| compound | symmetry | functional | remark | result |
|---|---|---|---|---|
| C49 zirconium disilicide (010)/rhombohedral lanthanum aluminate (011̄2) stack, fit 3 | - | r2SCAN+rVV10 | - | shortest distance across 1.99 Å |
| P21/c La2SiO5(10-1) on Pm-3m BaSnO3(110) | - | r2SCAN+rVV10 | - | work of separation 1.82 J/m²; shortest distance across 2.03 Å; interface dipole -0.313 eV |
| I4/mcm Hf2Ge(101) on Cmc21 Rb2S3(100) | - | r2SCAN+rVV10 | - | shortest distance across 2.36 Å; interface dipole -0.658 eV |
| cubic hafnium dodecaboride (110) deposited on monoclinic tantalum oxynitride (100), fit 2 | - | r2SCAN+rVV10 with HSE06 band edges | this method failed a lab check: a barrier's change between two metals on one substrate | electron barrier 0.329 eV; hole barrier 2.75 eV |
| boron nitride/ZrSSe bilayer | - | r2SCAN+rVV10 with HSE06 band edges | - | electron barrier from the lower sheet into the upper 3.90 eV |
| hexagonal Mo₂GaC (0001)/tetragonal zinc germanium phosphide (101) stack | - | r2SCAN+rVV10 | - | shortest distance across 2.39 Å; interface dipole 0.0805 eV |
| samarium contact on InAlP₂ (110) | - | r2SCAN with HSE06 band edges | this method failed a lab check: a barrier's change between two contacts on one III–V crystal; this method failed a lab check: a barrier's change between two nitrides or other such compounds on Si or Ge; 4f levels left out | electron barrier 0.825 eV; hole barrier 1.41 eV |
| orthorhombic distrontium silicide (100)/tetragonal copper gallium sulfide (103) | - | r2SCAN+rVV10 with HSE06 band edges | - | valence offset (film less substrate) 0.459 eV; conduction offset (film less substrate) -0.932 eV |
| bilayer Ta2PtS6 | - | r2SCAN+rVV10 | this method failed a lab check: work of separation | work of separation 0.344 J/m² |
| Pm-3m MgAu(100) on Fd-3m MgIn2S4(100) | - | r2SCAN+rVV10 | - | shortest distance across 2.45 Å; interface dipole -1.72 eV |
| silver contact on InGaAs₂ (110) | - | r2SCAN | - | interface energy 0.719 J/m² |
| γ′-Cu₃Al (001) deposited on tetragonal zinc silicon arsenide (110) | - | r2SCAN+rVV10 with HSE06 band edges | this method failed a lab check: a barrier's change between two metals on one substrate | electron barrier 0.967 eV; hole barrier 0.727 eV |
| P4/mmm Sr2Nb5O9(001) on I41/amd HfSiO4(110) | - | r2SCAN+rVV10 | - | shortest distance across 2.30 Å; interface dipole -0.825 eV |
| Fm-3m Ag(111) on R-3 Y6WO12(10-11) | - | r2SCAN+rVV10 | this method failed a lab check: work of separation | work of separation 1.05 J/m² |
| orthorhombic niobium monoboride (010)/tetragonal bismuth oxyselenide (103) stack | - | r2SCAN+rVV10 | this method failed a lab check: work of separation | work of separation 2.87 J/m² |
| tetragonal iron platinum (001) deposited on rhombohedral yttrium oxyfluoride (0001) | - | r2SCAN+rVV10 with HSE06 band edges | this method failed a lab check: a barrier's change between two metals on one substrate | electron barrier 2.49 eV; hole barrier 4.17 eV |
| rhombohedral Ti₈C₅ (011̄2)/orthorhombic Cu₂SnTe₃ (010) stack | - | r2SCAN+rVV10 | - | work of separation 1.92 J/m²; shortest distance across 1.97 Å; contact potential -0.571 eV |
| SrGeSe₂ | Pnma | r2SCAN+rVV10 | - | energy of formation -1.22 eV per atom |
| fcc aluminum (110)/α-BaCu₂S₂ (101) stack | - | r2SCAN+rVV10 | this method failed a lab check: work of separation | work of separation 1.19 J/m² |
| P4/nmm SrTiN2(001) on F-43m GaP(100) | - | r2SCAN+rVV10 with HSE06 band edges | - | valence offset (film less substrate) -0.581 eV; conduction offset (film less substrate) -0.877 eV |
| tetragonal pentatantalum trisilicide (211) deposited on rhombohedral MgB₉N (101̄1) | - | r2SCAN+rVV10 with HSE06 band edges | this method failed a lab check: a barrier's change between two metals on one substrate | electron barrier 0.912 eV; hole barrier 1.44 eV |
| Fm-3m Ag(110) on Pmn21 AgCu2PS4(010) | - | r2SCAN+rVV10 with HSE06 band edges | this method failed a lab check: a barrier's change between two metals on one substrate | electron barrier 1.18 eV; hole barrier 1.31 eV |
| C2/m SrBi2O4(100) on Fm-3m MgS(100) | - | r2SCAN+rVV10 with HSE06 band edges | - | valence offset (film less substrate) -0.624 eV; conduction offset (film less substrate) -0.925 eV |
| cubic zinc sulfide (110)/tetragonal Cu₂HgGeS₄ (001) stack, fit 2 | - | r2SCAN+rVV10 | - | work of separation 0.383 J/m²; shortest distance across 2.34 Å; interface dipole -0.392 eV |
| scandium contact on germanium (110) | - | r2SCAN | - | interface energy -3.04 J/m² |
| cubic ruthenium aluminide (110)/monoclinic arsenic telluride (001) stack | - | r2SCAN+rVV10 | this method failed a lab check: work of separation | work of separation 2.10 J/m² |
| β-Mo₂N (001) deposited on rock-salt magnesium oxide (100) | - | r2SCAN+rVV10 with HSE06 band edges | this method failed a lab check: a barrier's change between two metals on one substrate | electron barrier 1.81 eV; hole barrier 4.88 eV |
| rutile cobalt(II) fluoride (101)/anti-PbCl2-type cesium sulfide (101) stack | - | r2SCAN+rVV10 | - | work of separation 0.239 J/m²; shortest distance across 3.01 Å; interface dipole 2.00 eV |
| calcium nickel nitride | P4₂/mmc | r2SCAN | - | energy of formation -0.76 eV per atom |
| tetragonal niobium dioxide (101)/orthorhombic Si₂CN₄ (100) | - | r2SCAN+rVV10 with HSE06 band edges | - | valence offset (film less substrate) 0.823 eV; conduction offset (film less substrate) -3.43 eV |
| cubic barium oxide (100)/cubic barium magnesium tungstate (100) | - | r2SCAN+rVV10 with HSE06 band edges | - | valence offset (film less substrate) 0.811 eV; conduction offset (film less substrate) -0.251 eV |
| tetragonal AlInAs₂ (100) [zincblende (110)]/tetragonal copper gallium sulfide (110) stack | - | r2SCAN+rVV10 | - | work of separation 0.704 J/m²; shortest distance across 2.23 Å; interface dipole -0.915 eV |